Crystal	Symmetry	Case	Functional	Remark	Result
ordered In$_{0.6}$Ga$_{0.4}$As(100) surface	Imm2	film thickness 6.3 Å	WC	-	valence band maximum below the vacuum level 4.97 eV
ordered Sn$_{0.5}$Ge$_{0.5}$Te(11$\bar{2}$0) surface	C2/m	film thickness 6.5 Å	PBEsol	doubtful: the cells may differ in a second way, such as a distortion that only some of them made, so their differences needn't come from the stated change	mean nearest-neighbor separation 2.809 Å; vertical distance between the film's topmost and bottommost nuclei 4.205 Å; separation of the closest pair of atoms 2.665 Å